Computed values

DFT (r2SCAN) run on TiSiO4 [F-43m] finished: Pugh's ductility index (B/G) = 4.39, P-wave velocity V_P = 9.15 km/s, transverse sound velocity = 3.82 km/s, mean sound velocity v_m = 4.32 km/s, T_D = 471 K, minimum phonon thermal conductivity = 1.2 W/m-K
r2SCAN+U run on Y2VO5 [P212121] finished: Pugh's ductility index (B/G) = 2.35, P-wave velocity V_P = 7.00 km/s, transverse sound velocity = 3.65 km/s, mean sound velocity v_m = 4.08 km/s, T_D = 521 K, minimum phonon thermal conductivity = 1.5 W/m-K
DFT (r2SCAN) run on CsCl-type TbTl (remark: metallic, and in good metals electrons carry most of the heat) finished: Pugh's ductility index (B/G) = 3.10, P-wave velocity V_P = 2.80 km/s, transverse sound velocity = 1.33 km/s, mean sound velocity v_m = 1.49 km/s, T_D = 148 K, minimum phonon thermal conductivity = 0.34 W/m-K
r2SCAN+U run on CuNiFe4O8 [No. 12] finished: Pugh's ductility index (B/G) = 2.73, P-wave velocity V_P = 7.33 km/s, transverse sound velocity = 3.64 km/s, mean sound velocity v_m = 4.08 km/s, T_D = 555 K, minimum phonon thermal conductivity = 1.7 W/m-K
DFT (r2SCAN) run on ScRuPdZn [No. 47] (remark: metallic, and in good metals electrons carry most of the heat) finished: Pugh's ductility index (B/G) = 2.30, P-wave velocity V_P = 5.32 km/s, transverse sound velocity = 2.79 km/s, mean sound velocity v_m = 3.12 km/s, T_D = 377 K, minimum phonon thermal conductivity = 1.0 W/m-K
DFT (r2SCAN) run on La2Ag5Al3 [No. 115] (remark: metallic, and in good metals electrons carry most of the heat) finished: Pugh's ductility index (B/G) = 3.64, P-wave velocity V_P = 3.88 km/s, transverse sound velocity = 1.74 km/s, mean sound velocity v_m = 1.96 km/s, T_D = 209 K, minimum phonon thermal conductivity = 0.52 W/m-K
DFT (r2SCAN) run on CaPtGa2 [Cmcm] (remark: metallic, and in good metals electrons carry most of the heat) finished: Pugh's ductility index (B/G) = 2.04, P-wave velocity V_P = 3.75 km/s, transverse sound velocity = 2.04 km/s, mean sound velocity v_m = 2.27 km/s, T_D = 254 K, minimum phonon thermal conductivity = 0.61 W/m-K
DFT (r2SCAN) run on Sc2VRu3 [No. 65] (remark: metallic, and in good metals electrons carry most of the heat) finished: Pugh's ductility index (B/G) = 2.11, P-wave velocity V_P = 6.11 km/s, transverse sound velocity = 3.29 km/s, mean sound velocity v_m = 3.68 km/s, T_D = 441 K, minimum phonon thermal conductivity = 1.1 W/m-K